Compound; Symmetry; Case; Method; Remark; Result
BaAg2MgV2O8; #147; point defect v_Ag; r2SCAN with HSE06 band edges; further charges may be stable; emission width at 300 K (electron capture at charge 0) 0.64 eV
spinel germanium nitride; -; point defect P_N; r2SCAN with HSE06 band edges; further charges may be stable; emission width at 300 K (electron capture at charge +4) 0.56 eV
LiGaSi2O6 clinopyroxene; #15; point defect V_Ga; r2SCAN with HSE06 band edges; The perfect crystal gains by a distortion that a defect or a carrier set off in another calculation, so it is probably unstable at 0 K, and these numbers are for the undistorted form; emission width at 300 K (electron capture at charge -2) 0.86 eV
Sr2CoTaO6; Fm-3m; O vacancy; r2SCAN with HSE06 band edges; further charges may be stable; emission width at 300 K (electron capture at charge +2) 0.54 eV
CsCuS4; #19; point defect As_S, site 4a: 0.15 0.36 0.85; r2SCAN+rVV10 with HSE06 band edges; -; emission width at 300 K (hole capture at charge -1) 0.29 eV
lithium niobate-type magnesium titanate; -; point defect Gd_Mg; r2SCAN with HSE06 band edges; further charges may be stable; emission width at 300 K (hole capture at charge 0) 0.64 eV
MoSeS (molybdenum sulfide selenide); #187; point defect F_S; r2SCAN+rVV10 with HSE06 band edges; -; emission width at 300 K (electron capture at charge +1) 0.31 eV
TmOI (thulium oxyiodide); #129; point defect Eu_Tm; r2SCAN+rVV10 with HSE06 band edges; -; emission width at 300 K (electron capture at charge 0) 0.41 eV